DFT results

crystal  symmetry  case  method  remark  result
Rb2Pt3S4  Fmmm, No. 69  native Pt interstitial  r²SCAN+rVV10 with HSE06 band edges  -  (+2/+1) charge transition level above the VBM 0.20 eV; (+2/+1) charge transition level below the CBM 2.17 eV; (+1/0) charge transition level above the VBM 0.61 eV; donor ionization energy (+1/0) 1.76 eV
ordered Sn0.75Ge0.25O2(011) surface  Immm, No. 71  2 O termination above 2 Sn, from the bulk band edges  DFT-HSE06  -  electron affinity 6.44 eV
CdSiAsP  I212121, No. 24  vacancy on the Cd sublattice, optimal growth conditions for forming the defect  r²SCAN with HSE06 band edges  -  ΔHf (EF = E_VBM + Eg/2) 1.35 eV
Ba2YRu0.5Ir0.5O6  Fm-3m, No. 225  random solid solution  DFT-r2SCAN  -  average first-neighbour Ru–O interatomic distance 1.96 Å; average first-neighbour Ir–O interatomic distance 1.97 Å
ordered Zr0.75Ti0.25O2  I-42m, No. 121  Cl-on-O substitution, Wyckoff site 8i, x = 0.22, y = 0.22, z = 0.41  DFT-HSE06  -  (+1/0) charge transition level above the VBM 4.13 eV; donor ionization energy (+1/0) 1.00 eV
ZnSi0.375Ge0.625N2  Pna21, No. 33  random solid solution  DFT-r2SCAN  -  E_f -0.57 eV/atom
cubic Hf3N4  I-43d  interstitial N, in equilibrium with the phases into which the crystal would decompose  r²SCAN with HSE06 band edges  -  formation energy in the +1 charge state with the Fermi level at the valence band maximum 3.47 eV; formation energy in the 0 charge state with the Fermi level at the valence band maximum 4.02 eV; formation energy in the -1 charge state with the Fermi level at the valence band maximum 4.67 eV
CaInF5  C2/c  interstitial H  r²SCAN with HSE06 band edges  -  emission bandwidth at 300 K for hole capture by a center of charge 0 0.95 eV
SrMnSb2  P4/nmm  (102) surface, ending in MnSb over Sr  r²SCAN+rVV10  -  outward relaxation of surface Sb atoms relative to the slab center 0.12 Å; outward relaxation of surface Mn atoms relative to the slab center -0.26 Å
Cu2CdSiSe3S  Cm  Cu vacancy  r²SCAN with HSE06 band edges  -  acceptor ionization energy (0/−1) 0.08 eV; (0/−1) charge transition level below the CBM 1.60 eV
SbAsTeSe2  R3m, No. 160  self-trapped hole polaron  r²SCAN+rVV10  no self-trapped carrier was found  self-trapping energy 0.00 eV
NbS2F2  P-1, No. 2  -  r²SCAN+rVV10  -  E_exf 16.3 meV/Å^2; energy per atom required to isolate a layer from the bulk 45 meV atom⁻¹; monolayer ionization energy 5.73 eV; electron affinity of an isolated layer 3.82 eV
ordered FeSe1.5S0.5(100) surface  Pm, No. 6  Se termination above Fe  DFT-r2SCAN  -  vacuum work function 5.52 eV
CdTe  -  cadmium divacancy  DFT-r2SCAN  v_Cd–v_Cd(0) can rearrange into a lower defect; the host may rearrange around v_Cd–v_Cd(0); v_Cd–v_Cd can rearrange into a lower defect  (0/−2) charge transition level above the VBM 0.49 eV
defect chalcopyrite ZnGa2S4  -  native S interstitial  DFT-HSE06  -  (+2/0) charge transition level above the VBM 0.86 eV; (+2/0) charge transition level below the CBM 2.69 eV; (0/−2) charge transition level above the VBM 3.35 eV; (0/−2) charge transition level below the CBM 0.20 eV
KErO2  R-3m, No. 166  vacancy on the O sublattice, optimal growth conditions for forming the defect  r²SCAN with HSE06 band edges  further charges may be stable  formation energy in the +2 charge state with the Fermi level at the valence band maximum -4.28 eV; formation energy in the +1 charge state with the Fermi level at the valence band maximum -1.72 eV; formation energy in the 0 charge state with the Fermi level at the valence band maximum 2.48 eV
CaSc4Rh5(001) surface  P4/mmm, No. 123  half a plane of Ca termination above Rh  DFT-r2SCAN  -  mean of the two principal surface stresses (tension positive) 3.0 N/m
MoS2  P63/mmc  Ni on Mo's site  r²SCAN+rVV10 with HSE06 band edges  The perfect crystal gains by a distortion that a defect or a carrier set off in another calculation, so it is probably unstable at 0 K, and these numbers are for the undistorted form  number of unpaired electrons per defect of charge +1 1; number of unpaired electrons per defect of charge -1 1
zinc-blende MgSe  -  H in an interstitial position, optimal growth conditions for forming the defect  r²SCAN+rVV10 with HSE06 band edges  -  ΔHf (EF = E_VBM + Eg/2) 2.13 eV
B33 HfNi(021) surface  Cmcm, No. 63  Ni termination above Ni and, on the other side, Hf termination above Hf  DFT-r2SCAN  -  average surface energy of the two slab faces 2.48 J m-2; mean direction-averaged surface stress (tensile positive) 1.0 N/m
Ni0.75Co0.25O  Fm-3m, No. 225  random solid solution  DFT-HSE06  -  calculated bandgap energy 3.95 eV
Tl3Cu3Ta2S8  C2, No. 5  W-on-Ta substitution  r²SCAN+rVV10 with HSE06 band edges  -  (+1/0) charge transition level above the VBM 1.69 eV; donor ionization energy (+1/0) 0.93 eV
BaSrSeS  R3m  (10-11) surface, ending in half a plane of Se over Ba, from the bulk band edges  r²SCAN+rVV10  -  ionisation energy 5.05 eV
ordered CuIn0.5Al0.5S2(110) surface  I-4, No. 82  S termination above CuAl, from the bulk band edges  DFT-r2SCAN  -  ionisation energy 5.49 eV